{"formula": "the reaction CH3C(CH2)CHC(CH3)CH2O* → CH3C(CH)CHC(CH3)CH2O* + H* on Ru(10-11)", "xc": "harmonic transition-state theory on rev-vdW-DF2", "remark": "this method missed its lab check on barriers", "log10 of the forward rate constant in s⁻¹ (200 °C)": 9.2, "log10 of the forward rate constant in s⁻¹ (300 °C)": 9.8, "log10 of the forward rate constant in s⁻¹ (400 °C)": 10.2, "log10 of the backward rate constant in s⁻¹ (300 °C, per site at unit coverages)": 4.3}
{"formula": "MoO2Cl2* + H* → MoO2Cl* + HCl* step on the (321) surface of Mo", "xc": "harmonic transition-state theory on rev-vdW-DF2", "remark": "this method missed its lab check on barriers; probably too high; only an estimate, as no saddle converged", "log10 of the forward rate constant in s⁻¹ (200 °C, per site at unit coverages)": -12.4, "log10 of the forward rate constant in s⁻¹ (300 °C, per site at unit coverages)": -7.6, "log10 of the forward rate constant in s⁻¹ (400 °C, per site at unit coverages)": -4.2, "log10 of the backward rate constant in s⁻¹ (300 °C, per site at unit coverages)": 9.8}
{"formula": "Cl-transfer step from adsorbed SiHCl to the Rh(211) surface, SiHCl* → SiH* + Cl*", "xc": "harmonic transition-state theory on r²SCAN+rVV10//rev-vdW-DF2", "remark": "the same calculation in rev-vdW-DF2 missed its lab check on barriers; no saddle, as the path falls straight to the products; the slab's lower magnetic state isn't used", "log10 of the forward rate constant in s⁻¹ (200 °C)": 11.4, "log10 of the forward rate constant in s⁻¹ (300 °C)": 11.6, "log10 of the forward rate constant in s⁻¹ (400 °C)": 11.7, "log10 of the backward rate constant in s⁻¹ (300 °C, per site at unit coverages)": 0.3}
{"formula": "Ir(acac)3 → Ir(acac)2 + acac (reactant and products adsorbed on Ir(111))", "case": "acac: acetylacetonate", "xc": "harmonic transition-state theory on r²SCAN+rVV10//rev-vdW-DF2", "remark": "the same calculation in rev-vdW-DF2 missed its lab check on barriers; the barrier may be far too high, as the path may not begin at the reactant's lowest pose; DFT didn't follow the whole path", "log10 of the forward rate constant in s⁻¹ (200 °C)": -2.4, "log10 of the forward rate constant in s⁻¹ (300 °C)": 0.5, "log10 of the forward rate constant in s⁻¹ (400 °C)": 2.6, "log10 of the backward rate constant in s⁻¹ (300 °C, per site at unit coverages)": -9.8, "log10 of the reaction probability per collision from the gas (300 °C)": 0.0}
{"formula": "reaction N2* → 2 N* on Si/Ti-terminated C54-TiSi2(131) (axes a < b < c)", "xc": "harmonic transition-state theory on r²SCAN+rVV10//rev-vdW-DF2", "remark": "the same calculation in rev-vdW-DF2 missed its lab check on barriers", "log10 of the forward rate constant in s⁻¹ (200 °C)": 6.3, "log10 of the forward rate constant in s⁻¹ (300 °C)": 7.4, "log10 of the forward rate constant in s⁻¹ (400 °C)": 8.2, "log10 of the backward rate constant in s⁻¹ (300 °C, per site at unit coverages)": -15.8, "log10 of the reaction probability per collision from the gas (300 °C)": -2.3}